Simulation summary

ordered SnSi$_{0.5}$Ge$_{1.5}$N$_4$ (#6) was studied in optB86b-vdW (remark: doubtful: it includes the strain energy of another functional's geometry), where its E$_{mix}$ (ref. SnGe$_2$N$_4$ and SnSi$_2$N$_4$, both Pm) equals 12.88 meV atom⁻¹.